Computed values

Crystal  System  Functional  Remark  Result
3-layer stack of H-MoTe2 in AbA BcB AbA stacking  stacking written from the bottom layer up, anion sites capitalized, field D/ε0 applied normal to the layers, positive toward the top, no relaxation in the field, top vacuum referenced to bottom vacuum after subtracting the applied potential ramp  HSE06 on r²SCAN+rVV10 geometries  not checked against measurements  ΔV at D/ε_0 = -2 V/nm -3747.2 mV; ΔV at D/ε_0 = 0 V/nm 0.0 mV; ΔV at D/ε_0 = 2 V/nm 3747.2 mV
0°-aligned BN/BN bilayer (bottom layer Ab, top layer Bc)  stacking written from the bottom layer up, anion sites capitalized, field D/ε0 applied normal to the layers, positive toward the top, no relaxation in the field, top vacuum referenced to bottom vacuum after subtracting the applied potential ramp  DFT (LDA)  not checked against measurements  ΔV at D/ε_0 = -2 V/nm -680.5 mV; ΔV at D/ε_0 = -1 V/nm -264.7 mV; ΔV at D/ε_0 = -0.4 V/nm -15.2 mV; ΔV at D/ε_0 = 0 V/nm 151.3 mV; ΔV at D/ε_0 = 0.4 V/nm 317.8 mV; ΔV at D/ε_0 = 1 V/nm 567.4 mV
α-In2Se3-type monolayer of Ga2Se3 in its polar form  the polar form is taken with its fourfold metal below and sixfold above, in an applied vertical field D/ε0, positive upward, atoms held fixed, steps are vacuum above minus below, without the applied field's own drop  DFT (LDA)  not checked against measurements  ΔV at D/ε_0 = -2 V/nm -2842.5 mV; ΔV at D/ε_0 = -1 V/nm -2025.8 mV; ΔV at D/ε_0 = -0.4 V/nm -1535.4 mV; ΔV at D/ε_0 = 0 V/nm -1208.5 mV; ΔV at D/ε_0 = 0.4 V/nm -881.6 mV; ΔV at D/ε_0 = 1 V/nm -391.0 mV
an antiparallel bilayer of MoSe2 on WSe2 in AbA BaB stacking  sites lettered from the bottom, anions in capitals, strained to a common lattice, in an applied vertical field D/ε0, positive upward, atoms held fixed, steps are vacuum above minus below, without the applied field's own drop  DFT (LDA)  not checked against measurements  ΔV at D/ε_0 = -2 V/nm -2293.3 mV; ΔV at D/ε_0 = -1 V/nm -1168.9 mV; ΔV at D/ε_0 = -0.4 V/nm -494.2 mV; ΔV at D/ε_0 = 0 V/nm -44.8 mV; ΔV at D/ε_0 = 0.4 V/nm 404.8 mV; ΔV at D/ε_0 = 1 V/nm 1079.1 mV
4-monolayer-thick WS2 film stacked AbA/BcB/AbA/BcB from bottom to top  stacking written from the bottom layer up, anion sites capitalized, field D/ε0 applied normal to the layers, positive toward the top, no relaxation in the field, top vacuum referenced to bottom vacuum after subtracting the applied potential ramp  r²SCAN+rVV10  not checked against measurements  ΔV at D/ε_0 = -2 V/nm -4129.4 mV; ΔV at D/ε_0 = -1 V/nm -2094.5 mV; ΔV at D/ε_0 = -0.4 V/nm -869.7 mV; ΔV at D/ε_0 = 0 V/nm -53.1 mV; ΔV at D/ε_0 = 0.4 V/nm 763.5 mV; ΔV at D/ε_0 = 1 V/nm 1988.2 mV
a bilayer of WSSe (S-W-Se from the bottom) on WSSe (Se-W-S from the bottom) in AbA BcB stacking  sites lettered from the bottom, anions in capitals, in an applied vertical field D/ε0, positive upward, atoms held fixed, steps are vacuum above minus below, without the applied field's own drop  r²SCAN+rVV10  not checked against measurements  ΔV at D/ε_0 = -2 V/nm -2192.7 mV; ΔV at D/ε_0 = -1 V/nm -1128.0 mV; ΔV at D/ε_0 = -0.4 V/nm -489.3 mV; ΔV at D/ε_0 = 0 V/nm -63.4 mV; ΔV at D/ε_0 = 0.4 V/nm 362.5 mV; ΔV at D/ε_0 = 1 V/nm 1001.2 mV
3-layer WSe2 with AbA BcB CaC stacking  stacking written from the bottom layer up, anion sites capitalized, field D/ε0 applied normal to the layers, positive toward the top, no relaxation in the field, top vacuum referenced to bottom vacuum after subtracting the applied potential ramp  DFT (LDA)  not checked against measurements  ΔV at D/ε_0 = -2 V/nm -3505.9 mV; ΔV at D/ε_0 = -1 V/nm -1819.0 mV; ΔV at D/ε_0 = -0.4 V/nm -807.1 mV; ΔV at D/ε_0 = 0 V/nm -132.6 mV; ΔV at D/ε_0 = 0.4 V/nm 542.0 mV; ΔV at D/ε_0 = 1 V/nm 1553.8 mV
a parallel bilayer of InSe in AbbA BccB stacking  sites lettered from the bottom, anions in capitals, in an applied vertical field D/ε0, positive upward, atoms held fixed, steps are vacuum above minus below, without the applied field's own drop  r²SCAN+rVV10  not checked against measurements  ΔV at D/ε_0 = -2 V/nm -2875.3 mV; ΔV at D/ε_0 = -1 V/nm -1438.0 mV; ΔV at D/ε_0 = -0.4 V/nm -575.9 mV; ΔV at D/ε_0 = 0 V/nm -1.1 mV; ΔV at D/ε_0 = 0.4 V/nm 573.7 mV; ΔV at D/ε_0 = 1 V/nm 1435.8 mV
vdW bilayer of In2S3 with α-In2Se3-type layers stacked AcBbA BcCaB and their four-coordinate sides in contact  stacking written from the bottom layer up, anion sites capitalized, field D/ε0 applied normal to the layers, positive toward the top, no relaxation in the field, top vacuum referenced to bottom vacuum after subtracting the applied potential ramp  rev-vdW-DF2  not checked against measurements  ΔV at D/ε_0 = -2 V/nm -3156.3 mV; ΔV at D/ε_0 = -1 V/nm -1572.5 mV; ΔV at D/ε_0 = -0.4 V/nm -622.6 mV; ΔV at D/ε_0 = 0 V/nm 10.6 mV; ΔV at D/ε_0 = 0.4 V/nm 643.9 mV; ΔV at D/ε_0 = 1 V/nm 1593.6 mV
4L-MoSe2 with an AbA–BcB–CaC–AbA stacking sequence  stacking written from the bottom layer up, anion sites capitalized, field D/ε0 applied normal to the layers, positive toward the top, no relaxation in the field, top vacuum referenced to bottom vacuum after subtracting the applied potential ramp  DFT (LDA)  not checked against measurements  ΔV at D/ε_0 = -2 V/nm -4726.4 mV; ΔV at D/ε_0 = -1 V/nm -2467.5 mV; ΔV at D/ε_0 = -0.4 V/nm -1111.9 mV; ΔV at D/ε_0 = 0 V/nm -208.0 mV; ΔV at D/ε_0 = 0.4 V/nm 696.0 mV; ΔV at D/ε_0 = 1 V/nm 2051.6 mV